At the r2SCAN+rVV10 level, the reaction Si(NCO)4 → SiC4N4O4(CH3)* (in which the surface's Si-C bond parts, with what it took from the surface in brackets) on methylated a-SiO2 representing SiOCH, with surface densities of 2.8 nm⁻² for Si-CH3 and 1.4 nm⁻² for OH (lateral cell area: 1.45 nm²) (remark: one patch of a glass that a learned potential made; the slab may have a lower form) shows a N–Si separation at the saddle point for the bond that forms of 1.98 Å, a C-C separation at the saddle point (bond formed in the reaction) of 1.97 Å, a Si–C separation at the saddle point for the bond that breaks of 2.07 Å and a lower bound on the saddle-point imaginary frequency of 483 1/cm.